Simulation summary

Calculations on randomly distributed substitutional Al on Y sites in Al2Y [Fd-3m] (5.9 defects per 100 lattice sites, i.e. 18% of the Y sublattice) with DFT-PBEsol yield a shortest Y–Y distance of 3.31 Å, a minimum Y–Al nearest-neighbor distance of 3.06 Å and a shortest Al–Al distance of 2.66 Å.